[r2SCAN meta-GGA] Ti2WSn [P4/mmm]: E_f = -0.22 eV/atom